Relaxed structures from a DFT study of these cases:
- tricarbonyl(cycloheptatriene)molybdenum adsorbed on amorphous HfO2 with 6.7 OH per nm²
- the reaction O-H* + Mo(cht)(CO)3 → O-Mo(CO)3(cht·H)* (Mo(cht)(CO)3 = tricarbonyl(cycloheptatriene)molybdenum) on amorphous HfO2 with 6.7 OH per nm²
- the reaction Mo(cht)(CO)3 → Mo(cht)(CO)2* + CO (Mo(cht)(CO)3 = tricarbonyl(cycloheptatriene)molybdenum) on amorphous HfO2 with 6.7 OH per nm²

They can include metastable forms and reference structures, such as a clean host or a free molecule. Learned potentials proposed many of the starting structures, and made any amorphous part.

A slab (C9H22Hf28MoO65), relaxed in r2SCAN+rVV10 with the first 49 atoms held:
125
Lattice="11.0452 0 0 -0.3012 10.8186 0 0 0 35" pbc="T T F"
H 3.936 6.808 6
O 4.146 7.474 6.655
H 0.503 1.544 7.021
H 2.618 3.776 7.006
O 1.034 0.885 7.479
O 1.971 3.436 7.627
H 6.892 8.544 7.691
O 1.544 9.102 7.87
O 9.528 8.735 8.066
Hf 3.057 7.979 8.209
H 4.377 10.627 8.22
O 2.018 6.307 8.3
O 4.565 9.685 8.312
O 6.901 8.256 8.61
Hf -0.088 9.996 8.558
O 10.165 4.413 8.75
Hf 2.333 1.742 8.914
O 4.261 1.958 8.916
Hf 1.026 4.792 8.981
H 6.879 6.044 8.958
O 9.872 0.572 9.287
O 6.962 5.309 9.578
O 7.57 2.533 9.751
Hf 8.725 8.243 9.782
O 1.72 0.124 9.932
Hf 5.617 9.168 10.042
O 1.548 3.061 10.13
Hf 8.717 4.309 10.109
O 3.958 7.954 10.117
Hf 5.618 2.347 10.356
O 9.403 6.454 10.39
O 10.53 9.066 10.431
O 5.564 0.263 10.567
Hf 8.797 1.012 10.78
O 7.66 9.826 10.836
O 0.983 5.385 10.872
O 5.046 4.194 10.951
O 6.887 7.56 10.973
O 9.74 2.813 11.216
Hf 6.206 5.764 11.69
O 1.466 8.172 11.661
Hf 0.732 10.249 11.7
Hf -0.152 6.857 11.828
Hf 0.517 3.438 11.92
O 7.726 4.499 11.956
O 4.279 2.08 12.061
O 6.846 1.814 12.203
Hf 3.387 7.977 12.179
O 5.192 9.052 12.168
O 9.95 0.153 12.278
O 0.978 1.468 12.342
O 4.18 6.115 12.326
O 2.777 10.169 12.544
Hf 5.17 0.307 12.63
O 10.317 5.042 12.633
Hf 7.384 8.723 12.748
Hf 4.038 4.002 12.782
O 9.407 8.085 12.782
O 2.099 3.882 13.147
O 6.726 6.92 13.474
O 6.67 10.461 13.527
Hf 7.495 3.126 13.607
O 5.791 4.24 13.612
O 0.425 9.913 13.742
O 0.377 6.894 13.925
Hf 10.801 1.07 13.994
O 8.866 1.695 14.22
O -0.044 3.137 14.18
O 3.059 8.131 14.227
O 4.366 0.268 14.479
Hf 10.231 5.103 14.634
O 8.252 4.745 14.722
Hf 10.176 8.547 14.731
Hf 2.261 10.094 14.725
O 8.015 8.799 14.828
H 5.832 4.846 14.935
O 3.282 5.22 14.978
O 1.587 1.209 15.073
Hf 1.895 3.307 15.139
Hf 7.922 0.144 15.194
O 6.606 1.882 15.156
O 3.905 2.86 15.251
Hf 1.977 6.792 15.335
Hf 7.432 6.679 15.357
O 9.474 6.822 15.648
O 9.677 10.536 15.573
O 0.852 5.076 15.743
O 1.027 8.602 15.834
O 5.921 5.29 15.855
Hf 4.945 1.328 16.084
O 6.086 10.539 16.538
O 9.871 3.656 16.727
O 3.198 10.62 16.677
Hf 4.199 4.686 16.786
H 6 9.592 16.768
O 6.64 7.651 16.932
C 10 2.507 16.971
O 2.961 6.473 17.149
O 2.348 3.6 17.226
H 6.063 7.133 17.516
Mo 9.996 0.704 17.584
O 4.955 2.826 17.596
H 1.661 4.192 17.554
H 10.379 8.461 17.637
H 1.225 9.705 17.642
H 2.916 10.359 17.554
C 8.212 1.26 17.981
H 3.185 6.91 17.974
H 5.703 2.789 18.202
C 0.481 10.113 18.31
C 10.356 9.275 18.358
H 1.908 1.083 18.514
O 7.233 1.688 18.469
O 4.924 5.59 18.457
C 0.986 0.584 18.799
H 8.389 8.752 18.87
H 5.59 5.178 19.011
C 9.216 9.421 19.09
C 0.016 1.391 19.466
H 0.263 2.439 19.591
C 9.791 0.939 19.856
H 9.132 1.707 20.244
C 9.128 10.344 20.271
H 8.108 10.349 20.654
H 9.776 9.985 21.081

A slab (C9H22Hf28MoO65), relaxed in r2SCAN+rVV10 with the first 49 atoms held:
125
Lattice="11.0452 0 0 -0.3012 10.8186 0 0 0 35" pbc="T T F"
H 3.936 6.808 6
O 4.146 7.474 6.655
H 0.503 1.544 7.021
H 2.618 3.776 7.006
O 1.034 0.885 7.479
O 1.971 3.436 7.627
H 6.892 8.544 7.691
O 1.544 9.102 7.87
O 9.528 8.735 8.066
Hf 3.057 7.979 8.209
H 4.377 10.627 8.22
O 2.018 6.307 8.3
O 4.565 9.685 8.312
O 6.901 8.256 8.61
Hf -0.088 9.996 8.558
O 10.165 4.413 8.75
Hf 2.333 1.742 8.914
O 4.261 1.958 8.916
Hf 1.026 4.792 8.981
H 6.879 6.044 8.958
O 9.872 0.572 9.287
O 6.962 5.309 9.578
O 7.57 2.533 9.751
Hf 8.725 8.243 9.782
O 1.72 0.124 9.932
Hf 5.617 9.168 10.042
O 1.548 3.061 10.13
Hf 8.717 4.309 10.109
O 3.958 7.954 10.117
Hf 5.618 2.347 10.356
O 9.403 6.454 10.39
O 10.53 9.066 10.431
O 5.564 0.263 10.567
Hf 8.797 1.012 10.78
O 7.66 9.826 10.836
O 0.983 5.385 10.872
O 5.046 4.194 10.951
O 6.887 7.56 10.973
O 9.74 2.813 11.216
Hf 6.206 5.764 11.69
O 1.466 8.172 11.661
Hf 0.732 10.249 11.7
Hf -0.152 6.857 11.828
Hf 0.517 3.438 11.92
O 7.726 4.499 11.956
O 4.279 2.08 12.061
O 6.846 1.814 12.203
Hf 3.387 7.977 12.179
O 5.192 9.052 12.168
O 9.943 0.164 12.28
O 0.978 1.478 12.346
O 4.184 6.12 12.338
O 2.764 10.182 12.538
Hf 5.179 0.305 12.631
O 10.305 5.048 12.623
Hf 7.384 8.72 12.749
Hf 4.048 3.978 12.813
O 9.405 8.094 12.785
O 2.088 3.953 13.139
O 6.741 6.915 13.48
O 6.687 10.464 13.523
Hf 7.501 3.128 13.605
O 5.815 4.273 13.609
O 0.413 9.921 13.738
O 0.374 6.9 13.921
Hf 10.783 1.071 13.992
O -0.056 3.147 14.169
O 3.047 8.138 14.227
O 8.858 1.695 14.267
O 4.416 0.133 14.493
Hf 10.24 5.12 14.616
Hf 10.165 8.561 14.73
Hf 2.246 10.093 14.725
O 8.278 4.718 14.769
O 8.003 8.799 14.84
H 5.838 4.842 14.941
O 3.881 2.827 15.017
O 3.299 5.259 15.02
O 1.553 1.227 15.068
O 6.57 1.884 15.102
Hf 1.882 3.314 15.102
Hf 7.895 0.142 15.213
Hf 1.962 6.809 15.334
Hf 7.437 6.676 15.365
O 9.478 6.827 15.644
O 9.673 10.528 15.571
O 0.854 5.077 15.731
O 1.021 8.621 15.827
O 5.929 5.286 15.865
Hf 4.879 1.377 16.009
O 6.022 10.603 16.552
O 3.02 10.815 16.692
Hf 4.197 4.781 16.815
H 5.914 9.669 16.807
O 10.086 3.534 16.898
O 6.649 7.64 16.941
C 10.162 2.379 17.125
H 2.589 0.374 17.192
O 2.419 3.556 17.172
O 2.911 6.514 17.18
O 4.975 2.903 17.503
H 6.07 7.131 17.533
H 10.404 8.287 17.522
Mo 10.003 0.551 17.64
H 1.7 4.076 17.555
C 8.273 1.315 17.871
H 1.287 9.493 17.939
H 5.826 2.863 17.962
H 3.102 7.002 17.984
O 7.347 1.92 18.275
C 10.287 9.047 18.288
O 4.933 5.7 18.464
H 8.267 8.502 18.487
C 0.419 9.857 18.474
C 9.057 9.142 18.872
H 5.602 5.27 19
C 0.843 0.273 19.109
H 1.816 0.753 19.062
C 10.845 1.038 19.705
C 9.528 0.583 19.87
H 0.04 2.062 19.969
C 8.804 9.964 20.102
H 8.834 1.325 20.249
H 7.738 9.952 20.331
H 9.327 9.53 20.963

A slab (C10H22Hf28MoO66), relaxed in r2SCAN+rVV10 with the first 49 atoms held:
127
Lattice="11.0452 0 0 -0.3012 10.8186 0 0 0 35" pbc="T T F"
H 3.936 6.808 6
O 4.146 7.474 6.655
H 0.503 1.544 7.021
H 2.618 3.776 7.005
O 1.034 0.885 7.479
O 1.971 3.436 7.627
H 6.892 8.544 7.691
O 1.544 9.102 7.87
O 9.528 8.735 8.066
Hf 3.057 7.979 8.209
H 4.377 10.627 8.22
O 2.018 6.307 8.3
O 4.565 9.685 8.312
O 6.901 8.256 8.61
Hf -0.088 9.996 8.558
O 10.165 4.413 8.75
Hf 2.333 1.742 8.914
O 4.261 1.958 8.916
Hf 1.026 4.792 8.981
H 6.879 6.044 8.958
O 9.872 0.572 9.287
O 6.962 5.309 9.578
O 7.57 2.533 9.751
Hf 8.725 8.243 9.782
O 1.72 0.124 9.932
Hf 5.617 9.168 10.042
O 1.548 3.061 10.13
Hf 8.717 4.309 10.109
O 3.958 7.954 10.117
Hf 5.618 2.347 10.356
O 9.403 6.454 10.39
O 10.53 9.066 10.431
O 5.564 0.263 10.567
Hf 8.797 1.012 10.78
O 7.66 9.826 10.836
O 0.983 5.385 10.872
O 5.046 4.194 10.951
O 6.887 7.56 10.973
O 9.74 2.813 11.216
Hf 6.206 5.764 11.69
O 1.466 8.172 11.661
Hf 0.732 10.249 11.7
Hf -0.152 6.857 11.828
Hf 0.517 3.438 11.92
O 7.726 4.499 11.956
O 4.279 2.08 12.061
O 6.846 1.814 12.203
Hf 3.387 7.977 12.179
O 5.192 9.052 12.168
O 9.958 0.161 12.264
O 0.983 1.479 12.342
O 4.175 6.114 12.335
O 2.794 10.177 12.545
Hf 5.15 0.3 12.639
O 10.297 5.04 12.599
Hf 7.385 8.698 12.743
Hf 4.036 3.992 12.796
O 9.414 8.093 12.794
O 2.084 3.897 13.148
O 6.741 6.89 13.47
O 6.692 10.459 13.486
Hf 7.484 3.13 13.605
O 5.792 4.276 13.621
O 0.458 9.904 13.733
O 0.408 6.868 13.915
Hf 10.784 1.056 13.987
O -0.077 3.151 14.22
O 3.028 8.116 14.243
O 8.863 1.728 14.265
O 4.427 0.151 14.525
Hf 10.232 5.153 14.582
Hf 10.166 8.603 14.75
O 8.284 4.713 14.794
O 7.948 8.765 14.833
Hf 2.263 10.092 14.762
H 5.825 4.898 14.937
O 3.221 5.21 15
Hf 7.909 0.134 15.138
O 1.562 1.222 15.072
O 6.567 1.875 15.077
Hf 1.851 3.304 15.127
O 3.892 2.868 15.165
Hf 7.448 6.696 15.372
Hf 1.942 6.803 15.36
O 9.629 10.521 15.396
O 9.482 6.846 15.608
O 0.768 5.046 15.808
O 5.897 5.333 15.872
O 1.006 8.606 15.871
Hf 4.934 1.363 16.096
Hf 4.189 4.596 16.725
O 3.12 10.71 16.71
O 6.251 10.747 16.714
O 6.744 7.666 16.986
H 6.158 9.845 17.069
O 2.35 3.539 17.208
O 3.024 6.432 17.172
H 10.013 3.369 17.369
O 5.032 2.824 17.497
H 2.527 10.782 17.463
H 1.671 4.096 17.606
H 6.284 7.141 17.649
H 10.534 5.675 17.84
H 7.924 2.357 17.868
H 7.268 3.985 18.033
C 9.349 3.956 18
H 2.988 6.931 17.99
C 9.657 5.228 18.298
C 8.055 3.295 18.411
O 4.975 5.07 18.64
H 8.747 7.106 18.944
H 4.773 5.785 19.244
C 8.849 6.051 19.181
Mo 5.634 3.142 19.468
C 6.053 1.259 19.822
C 7.872 3.064 19.917
O 6.253 0.14 20.024
H 8.247 2.089 20.224
C 8.291 5.552 20.298
C 4.088 2.483 20.439
H 9.623 3.956 20.665
C 8.542 4.146 20.751
H 7.713 6.206 20.942
O 3.194 2.05 21.029
C 5.789 3.951 21.26
H 8.287 4.025 21.804
O 5.788 4.463 22.294

A slab (C10H22Hf28MoO66), relaxed in r2SCAN+rVV10 with the first 49 atoms held:
127
Lattice="11.0452 0 0 -0.3012 10.8186 0 0 0 35" pbc="T T F"
H 3.936 6.808 6
O 4.146 7.474 6.655
H 0.503 1.544 7.021
H 2.618 3.776 7.006
O 1.034 0.885 7.479
O 1.971 3.436 7.627
H 6.892 8.544 7.691
O 1.544 9.102 7.87
O 9.528 8.735 8.066
Hf 3.057 7.979 8.209
H 4.377 10.627 8.22
O 2.018 6.307 8.3
O 4.565 9.685 8.312
O 6.901 8.256 8.61
Hf -0.088 9.996 8.558
O 10.165 4.413 8.75
Hf 2.333 1.742 8.914
O 4.261 1.958 8.916
Hf 1.026 4.792 8.981
H 6.879 6.044 8.958
O 9.872 0.572 9.287
O 6.962 5.309 9.578
O 7.57 2.533 9.751
Hf 8.725 8.243 9.782
O 1.72 0.124 9.932
Hf 5.617 9.168 10.042
O 1.548 3.061 10.13
Hf 8.717 4.309 10.109
O 3.958 7.954 10.117
Hf 5.618 2.347 10.356
O 9.403 6.454 10.39
O 10.53 9.066 10.431
O 5.564 0.263 10.567
Hf 8.797 1.012 10.78
O 7.66 9.826 10.836
O 0.983 5.385 10.872
O 5.046 4.194 10.951
O 6.887 7.56 10.973
O 9.74 2.813 11.216
Hf 6.206 5.764 11.69
O 1.466 8.172 11.661
Hf 0.732 10.249 11.7
Hf -0.152 6.857 11.828
Hf 0.517 3.438 11.92
O 7.726 4.499 11.956
O 4.279 2.08 12.061
O 6.846 1.814 12.203
Hf 3.387 7.977 12.179
O 5.192 9.052 12.168
O 9.944 0.164 12.269
O 0.969 1.473 12.336
O 4.171 6.112 12.329
O 2.797 10.17 12.539
Hf 5.15 0.301 12.634
O 10.292 5.034 12.584
Hf 4.021 4.009 12.767
O 9.404 8.096 12.803
Hf 7.378 8.69 12.755
O 2.088 3.846 13.164
O 6.748 6.869 13.457
O 6.681 10.447 13.514
Hf 7.458 3.11 13.62
O 5.763 4.253 13.628
O 0.451 9.907 13.73
O 0.416 6.852 13.895
Hf 10.777 1.059 13.989
O -0.081 3.148 14.224
O 3.038 8.122 14.248
O 8.847 1.722 14.285
O 4.39 0.239 14.499
Hf 10.249 5.14 14.566
O 8.284 4.707 14.807
Hf 10.173 8.6 14.751
Hf 2.255 10.101 14.77
H 5.724 4.994 14.89
O 7.906 8.725 14.879
O 3.21 5.191 14.979
O 1.564 1.226 15.063
O 6.543 1.851 15.085
Hf 7.893 0.128 15.169
Hf 1.86 3.313 15.17
O 3.892 2.877 15.342
Hf 7.485 6.63 15.356
Hf 1.947 6.802 15.358
O 9.608 10.504 15.385
O 9.505 6.828 15.583
O 0.763 5.042 15.803
O 5.823 5.439 15.814
O 0.985 8.6 15.849
Hf 4.911 1.317 16.124
O 3.149 10.659 16.67
Hf 4.18 4.664 16.766
O 6.241 10.777 16.766
O 2.957 6.426 17.158
O 2.357 3.616 17.255
O 7.121 7.283 17.274
H 6.119 10.001 17.34
H 2.954 10.25 17.533
O 5.076 2.839 17.588
H 7.929 7.666 17.646
H 1.685 4.166 17.673
H 9.842 4.396 17.876
H 0.174 6.299 17.914
H 3.229 6.997 17.892
H 5.628 2.907 18.371
O 5.043 5.426 18.524
C 9.558 5.201 18.551
C 10.359 6.305 18.575
H 7.547 4.453 18.688
H 10.479 8.443 18.772
C 4.242 8.563 18.918
O 3.252 9.224 18.936
Mo 5.787 7.51 19.082
C 8.279 5.083 19.186
C 10.06 7.547 19.225
H 4.654 5.115 19.348
C 6.597 9.179 19.608
O 7.032 10.211 19.942
C 7.915 5.711 20.327
C 9.322 7.675 20.35
H 6.906 5.588 20.711
H 9.061 8.662 20.712
C 5.128 7.423 20.89
C 8.902 6.48 21.152
H 9.776 5.849 21.354
O 4.753 7.395 21.991
H 8.464 6.781 22.102

A slab (C10H22Hf28MoO66), relaxed in r2SCAN+rVV10 with the first 49 atoms held:
127
Lattice="11.0452 0 0 -0.3012 10.8186 0 0 0 35" pbc="T T F"
H 3.936 6.808 6
O 4.146 7.474 6.655
H 0.503 1.544 7.021
H 2.618 3.776 7.006
O 1.034 0.885 7.479
O 1.971 3.436 7.627
H 6.892 8.544 7.691
O 1.544 9.102 7.87
O 9.528 8.735 8.066
Hf 3.057 7.979 8.209
H 4.377 10.627 8.22
O 2.018 6.307 8.3
O 4.565 9.685 8.312
O 6.901 8.256 8.61
Hf -0.088 9.996 8.558
O 10.165 4.413 8.75
Hf 2.333 1.742 8.914
O 4.261 1.958 8.916
Hf 1.026 4.792 8.981
H 6.879 6.044 8.958
O 9.872 0.572 9.287
O 6.962 5.309 9.578
O 7.57 2.533 9.751
Hf 8.725 8.243 9.782
O 1.72 0.124 9.932
Hf 5.617 9.168 10.042
O 1.548 3.061 10.13
Hf 8.717 4.309 10.109
O 3.958 7.954 10.117
Hf 5.618 2.347 10.356
O 9.403 6.454 10.39
O 10.53 9.066 10.431
O 5.564 0.263 10.567
Hf 8.797 1.012 10.78
O 7.66 9.826 10.836
O 0.983 5.385 10.872
O 5.046 4.194 10.951
O 6.887 7.56 10.973
O 9.74 2.813 11.216
Hf 6.206 5.764 11.69
O 1.466 8.172 11.661
Hf 0.732 10.249 11.7
Hf -0.152 6.857 11.828
Hf 0.517 3.438 11.92
O 7.726 4.499 11.956
O 4.279 2.08 12.061
O 6.846 1.814 12.203
Hf 3.387 7.977 12.179
O 5.192 9.052 12.168
O 9.944 0.164 12.269
O 0.969 1.472 12.335
O 4.171 6.113 12.329
O 2.797 10.17 12.539
Hf 5.151 0.301 12.633
O 10.291 5.034 12.584
Hf 4.021 4.009 12.767
O 9.404 8.096 12.804
Hf 7.379 8.689 12.755
O 2.088 3.847 13.163
O 6.75 6.868 13.459
O 6.683 10.447 13.513
Hf 7.458 3.111 13.62
O 5.764 4.255 13.627
O 0.45 9.907 13.73
O 0.416 6.852 13.895
Hf 10.777 1.059 13.988
O -0.081 3.148 14.222
O 3.038 8.122 14.248
O 8.847 1.722 14.285
O 4.392 0.237 14.498
Hf 10.248 5.14 14.565
O 8.283 4.708 14.809
Hf 10.173 8.601 14.752
Hf 2.255 10.101 14.768
H 5.722 5.001 14.884
O 7.905 8.726 14.881
O 3.211 5.191 14.977
O 1.563 1.226 15.062
O 6.542 1.852 15.083
Hf 7.893 0.128 15.168
Hf 1.86 3.313 15.168
O 3.893 2.878 15.338
Hf 7.485 6.634 15.362
Hf 1.947 6.801 15.357
O 9.609 10.504 15.386
O 9.505 6.828 15.584
O 0.763 5.039 15.802
O 5.82 5.445 15.809
O 0.985 8.599 15.85
Hf 4.91 1.318 16.121
O 3.145 10.665 16.668
Hf 4.182 4.666 16.764
O 6.241 10.779 16.765
O 2.954 6.418 17.159
O 2.361 3.613 17.253
O 7.118 7.288 17.282
H 6.116 10.002 17.338
H 2.942 10.255 17.529
O 5.08 2.842 17.585
H 1.691 4.165 17.672
H 7.927 7.663 17.662
H 0.169 6.271 17.847
H 3.224 6.99 17.893
H 9.838 4.383 18.07
H 5.652 2.913 18.352
O 5.058 5.432 18.516
C 10.373 6.358 18.526
H 10.505 8.504 18.467
C 9.573 5.262 18.655
C 4.204 8.562 18.893
O 3.208 9.213 18.914
H 7.58 4.516 18.97
C 10.096 7.67 19.035
Mo 5.76 7.528 19.074
H 4.697 5.098 19.344
C 8.321 5.214 19.35
C 6.527 9.214 19.615
O 6.924 10.255 19.966
C 9.398 7.932 20.161
C 7.996 5.967 20.425
H 9.154 8.957 20.415
H 7.011 5.869 20.872
C 5.064 7.442 20.868
C 9.002 6.843 21.112
H 9.886 6.245 21.366
H 8.59 7.258 22.03
O 4.662 7.417 21.958

A slab (C10H22Hf28MoO66), relaxed in r2SCAN+rVV10 with the first 49 atoms held:
127
Lattice="11.0452 0 0 -0.3012 10.8186 0 0 0 35" pbc="T T F"
H 3.936 6.808 6
O 4.146 7.474 6.655
H 0.503 1.544 7.021
H 2.618 3.776 7.006
O 1.034 0.885 7.479
O 1.971 3.436 7.627
H 6.892 8.544 7.691
O 1.544 9.102 7.87
O 9.528 8.735 8.066
Hf 3.057 7.979 8.209
H 4.377 10.627 8.22
O 2.018 6.307 8.3
O 4.565 9.685 8.312
O 6.901 8.256 8.61
Hf -0.088 9.996 8.558
O 10.165 4.413 8.75
Hf 2.333 1.742 8.914
O 4.261 1.958 8.916
Hf 1.026 4.792 8.981
H 6.879 6.044 8.958
O 9.872 0.572 9.287
O 6.962 5.309 9.578
O 7.57 2.533 9.751
Hf 8.725 8.243 9.782
O 1.72 0.124 9.932
Hf 5.617 9.168 10.042
O 1.548 3.061 10.13
Hf 8.717 4.309 10.109
O 3.958 7.954 10.117
Hf 5.618 2.347 10.356
O 9.403 6.454 10.39
O 10.53 9.066 10.431
O 5.564 0.263 10.567
Hf 8.797 1.012 10.78
O 7.66 9.826 10.836
O 0.983 5.385 10.872
O 5.046 4.194 10.951
O 6.887 7.56 10.973
O 9.74 2.813 11.216
Hf 6.206 5.764 11.69
O 1.466 8.172 11.661
Hf 0.732 10.249 11.7
Hf -0.152 6.857 11.828
Hf 0.517 3.438 11.92
O 7.726 4.499 11.956
O 4.279 2.08 12.061
O 6.846 1.814 12.203
Hf 3.387 7.977 12.179
O 5.192 9.052 12.168
O 9.945 0.168 12.269
O 0.972 1.477 12.338
O 4.176 6.115 12.333
O 2.795 10.175 12.536
Hf 5.149 0.3 12.633
O 10.293 5.038 12.586
Hf 4.025 3.999 12.781
O 9.404 8.098 12.81
Hf 7.383 8.694 12.754
O 2.082 3.882 13.159
O 6.763 6.872 13.458
O 6.686 10.45 13.511
Hf 7.471 3.117 13.604
O 5.783 4.268 13.606
O 0.448 9.911 13.732
O 0.408 6.861 13.905
Hf 10.777 1.06 13.991
O -0.081 3.154 14.22
O 3.025 8.127 14.248
O 8.849 1.728 14.292
O 4.405 0.211 14.502
Hf 10.255 5.149 14.568
O 8.294 4.711 14.791
Hf 10.172 8.603 14.759
Hf 2.254 10.101 14.773
H 5.754 4.97 14.86
O 7.906 8.729 14.891
O 3.214 5.23 14.991
O 1.56 1.234 15.06
O 6.541 1.866 15.066
Hf 7.886 0.14 15.168
O 3.893 2.891 15.222
Hf 1.859 3.319 15.156
Hf 7.48 6.626 15.348
Hf 1.939 6.812 15.377
O 9.602 10.509 15.386
O 9.504 6.83 15.612
O 0.768 5.042 15.812
O 5.848 5.418 15.785
O 0.985 8.619 15.853
Hf 4.891 1.366 16.088
O 3.141 10.706 16.672
O 6.534 0.012 16.776
Hf 4.192 4.712 16.762
H 8.34 2.701 17.044
O 2.419 3.563 17.219
O 2.97 6.458 17.171
O 7.002 7.39 17.222
H 9.949 4.517 17.354
H 7.629 8.098 17.407
H 6.062 10.072 17.364
O 5.14 2.912 17.523
H 2.892 10.36 17.547
H 1.752 4.039 17.728
H 5.961 2.987 18.034
C 8.447 3.126 18.042
H 3.158 6.99 17.958
C 9.207 4.34 18.129
O 5.046 5.543 18.453
H 7.276 1.598 18.931
H 9.559 6.273 18.856
H 5.572 4.96 19.016
C 8.992 5.359 19.008
Mo 5.68 7.619 19.019
C 4.131 8.683 18.993
O 3.153 9.353 19.035
C 7.863 2.498 19.088
C 6.548 9.237 19.603
C 7.959 5.39 20.001
O 7.049 10.215 20.007
H 7.577 6.375 20.29
C 8.089 2.956 20.497
C 7.452 4.308 20.634
H 9.167 3.044 20.682
C 5.138 7.408 20.858
H 7.674 2.243 21.206
H 6.606 4.427 21.306
O 4.84 7.284 21.973
